Task: estimate the r2SCAN result for B5N2Sb2As (Cm, no. 8).
Answer: density of states within about 0.4 eV of the Fermi level 0.062 states/eV per atom and highest zone-centre vibration of the computed cell 893.7 cm⁻¹

Q: What does optB86b-vdW give for the Y-Ag-Au-In compound Y6AgAu3In2 (I4mm, no. 107)?
A: The density of states within about 0.4 eV of the Fermi level is 0.749 states/eV per atom.

Q: What does HSE06+D3(BJ) give for tungsten hafnium molybdenum sulfide (WHfMo2S8) (P-6m2, no. 187) (with the lattice vectors of WTiMo2S8)?
A: The density of states within about 0.4 eV of the Fermi level is 0.076 states/eV per atom.

Q: What does HLE17 give for Te (Fmmm, no. 69)?
A: The density of states within about 0.4 eV of the Fermi level is 0.729 states/eV per atom.

Q: What does r2SCAN+SOC give for the Ta-Nb-W-Zn compound TaNbWZn (I4/mmm, no. 139)?
A: The density of states within about 0.4 eV of the Fermi level is 0.485 states/eV per atom and the energy of mixing from Nb2WZn and Ta2WZn in the P4/mmm structure is 2.501 meV/atom.

Task: estimate the rev-vdW-DF2 result for the Nb-Sn-Ir compound Nb6SnIr (Pm-3, no. 200).
Answer: density of states within about 0.4 eV of the Fermi level 1.046 states/eV per atom

Task: estimate the r2SCAN result for Ta8Ge3C (P422, no. 89).
Answer: density of states within about 0.4 eV of the Fermi level 0.471 states/eV per atom

Q: What does HSE06 give for calcium yttrium scandium sulfide (Ca4YScS6) (C2/m, no. 12) (with the lattice vectors of Ca4YScSe6)?
A: The density of states within about 0.4 eV of the Fermi level is 0.343 states/eV per atom.